Simulation summary

Crystal; Symmetry; System; Method; Result
titanium monoselenide; #194; uniaxial [0001] strain of +0.5%; LDA; "mean density of states in a window of roughly ±0.2 eV centred on E_F 0.576 states/eV per atom; avg. Fermi velocity v_F 2.497 10⁵ m/s; total energy per atom referenced to zero strain 0.026 meV atom⁻¹; tension-positive uniaxial stress 1.075 GPa"
Cu2 Ge1 Hg1 Se2 Te2; #42; (010) in-plane biaxial strain of -0.8%; PBEsol; "mean density of states in a window of roughly ±0.2 eV centred on E_F 0.087 states/eV per atom; total energy per atom referenced to zero strain 0.996 meV atom⁻¹; mean in-plane normal stress in the tension-positive convention -0.812 GPa"
Ga1 Ir2 Mn1; #123; -; r²SCAN; "mean density of states in a window of roughly ±0.2 eV centred on E_F 0.490 states/eV per atom; degree of spin polarisation around E_F 81.18 %; largest single-site spin moment (m_max) 3.716 μ_B"
Nb5Zn; Cmmm; -; r²SCAN; mean density of states in a window of roughly ±0.2 eV centred on E_F 0.990 states/eV per atom